Calculated properties

Compound; Functional; Work of separation [J/m²]; Shortest distance across [Å]; Interface dipole [eV]
hexagonal SrP(10-10) grown on cubic Si(100); r2SCAN+rVV10; 2.01; 2.28; -2.26